Formula & Symmetry & Case & Method & Mean outward relaxation of the nearest neighbours around the defect [Å] & max. displacement of host atoms [Å] \\
\hline
SnSi2Ge3 & Cm & neutral Si-on-Ge antisite (next to 1 Ge, 1 Si and 2 Sn), 36-atom cell & DFT-PBEsol & -0.035 & 0.040 \\
Hf3S4Se2 & No. 164 & neutral selenium on the sulfur site (Se_S) (site 1 of 2), cell size N_atoms = 36 & PBE+D3(BJ) & 0.031 & 0.037 \\
Sc2InN3 & No. 11 & neutral nitrogen monovacancy (V_N) (next to 1 In and 5 Sc), cell size N_atoms = 24 & DFT-PBEsol & 0.040 & 0.273 \\
wurtzite CdS & - & neutral cadmium monovacancy (V_Cd), cell size N_atoms = 36 & DFT-PBEsol & -0.117 & 0.126 \\
α-NaFeO2-type KBiS2 & - & neutral sulfur monovacancy (V_S), cell size N_atoms = 28 & DFT-r2SCAN & -0.034 & 0.198 \\
In2CTe & R3m & neutral In-on-Te antisite, under -1% of biaxial strain in the (0001) plane (on the ordered crystal's own axes), 28-atom cell & DFT-PBE & -0.136 & 0.282 \\
NaYbS2 & No. 166 & neutral ytterbium monovacancy (V_Yb), cell size N_atoms = 28 & DFT-r2SCAN & 0.062 & 0.098 \\
Re3MoO12 & No. 123 & neutral oxygen monovacancy (V_O) (site 4 of 4), cell size N_atoms = 32 & DFT-r2SCAN & 0.095 & 0.163 \\